Computed values

Formula & Case & Theory & Remark & Initial-state ΔBE(O 1s) vs. the O mean in the defect-free film [eV] & ΔE$_{B}$(O 1s, initial state) with respect to the same site in the defect-free cell [eV] \\
\hline
InGaZnO$_{4}$ in the amorphous phase & O atom (bonded to 1 In, 1 Ga and 1 Zn; 3.10 Å from the defect) at an O vacancy (charge 0; the missing O was bonded to 1 In and 2 Ga; nearest metals Ga at 1.9 Å, In at 2.2 Å, Ga at 3.0 Å, In at 3.0 Å and Zn at 3.5 Å) & r2SCAN & not checked against measurements; a learned potential made the glass; includes a lasting rearrangement of the glass; with the core hole its sign may differ & -0.02 & 0.20 \\